First-principles data

Calculations on SmIrIn2 (space group #63) (species: H2S) with r²SCAN yield an exothermicity of the H2S uptake reaction of 3.88 eV per molecule and a relative mass taken up as H2S in the first step of 1.5 %.